Calculated properties

Q: What does r2SCAN give for orthorhombic Cu5CsS3?
A: The shear modulus μ is 17 GPa and the Young modulus is 44 GPa.